First-principles data

BiCaZr [P4/nmm]
functional: r²SCAN+rVV10
ρ: 6.84 g/cc
energy above the lowest-energy combination of other phases: 10 meV/atom
E$_{coh}$ per atom: 4.31 eV atom⁻¹
electronic DOS g(E$_F$): 0.27 per eV per atom

IrO$_5$V [C2/c], (110) facet
functional: DFT (r2SCAN)
adsorption energy E$_{ads}$ of H at the r2SCAN level: -2.03 eV

TaP [I41md], (112) surface
functional: DFT (r2SCAN)
γ$_{surf}$: 2.39 J/m²

Ba$_3$In$_3$Zn$_2$ [Cmcm]
functional: r²SCAN+rVV10
magnetic moment: 0.00 μB per atom